Cu5As (space group Cmme) was studied in r2SCAN, where its colour parameter L* equals 85, its a* equals 0.00, its yellowness (b*) equals 4 and its CIE 1976 a,b chroma equals 4.
BaInSn (space group P6_3/mmc) was studied in r2SCAN, where its formation energy per atom equals -0.70 eV atom⁻¹.
Within r2SCAN, Ta9VO25 (space group I-4) is found to have an energy separation between the two highest valence bands of 0.00 eV.
Na3Sc3PuS8 (space group R-3m) was studied in r2SCAN, where its valence band effective density of states Nv at 300 K equals 4.3e+19 cm⁻³, its separation of the two highest valence bands in the VBM spin channel equals 0.00 eV and its absolute energy difference between the majority- and minority-spin VBMs equals 0.55 eV.
Within r2SCAN, La5Ir2Ag (space group I4/mcm) is found to have a magnetic moment per atom of 0.10 μB per atom.
LaMnNiGe2 (space group I-4m2) was studied in r2SCAN, where its average interband ε₂ between 800 and 2500 nm equals 18.
Within HSE06, CsPb2CrBr8 (space group P-1) is found to have a computed electronic band gap of 2.97 eV.
FeCo5 (space group Cmmm) was studied in r2SCAN, where its principal component of the electric field gradient at the iron site equals 1.09 ×10²¹ V/m² and its asymmetry parameter of the electric field gradient at Fe equals 0.69.
Within r2SCAN, copper(II) chromate (CuCrO4) (space group C2/c) is found to have a bulk-to-shear modulus ratio of 1.15, a longitudinal speed of sound of 3.22 km s⁻¹, a shear wave velocity of 2.05 km s⁻¹, an average sound velocity of 2.25 km s⁻¹, a θ_Debye of 275 K and a minimum phonon thermal conductivity of 0.68 W/m·K.
Within r2SCAN, Ni3Pd5 (space group P4/mmm) is found to have a magnetic moment per atom of 0.55 μB per atom.
AgGaAl2 (space group R-3m) was studied in r2SCAN, where its interband imaginary permittivity ε″ at 0.5 eV equals 65, its interband imaginary permittivity ε″ at 0.75 eV equals 67, its interband imaginary permittivity ε″ at 1 eV equals 57, its interband imaginary permittivity ε″ at 1.25 eV equals 34, its interband imaginary permittivity ε″ at 1.5 eV equals 27 and its interband imaginary permittivity ε″ at 2 eV equals 36.
CsCeMnO3 (space group Cmcm) was studied in r²SCAN+U shifted to the HSE06 gap, where its computed onset–gap separation (E_onset − E_gap) equals 0.59 eV, its direct absorption onset at α = 10 μm⁻¹ equals 4.99 eV, its optical absorption coefficient for vertical transitions at a wavelength of 589 nm equals 0.00 per μm and its ideal solar cell efficiency η (thickness L = 0.5 μm, direct absorption) equals 4.2 %.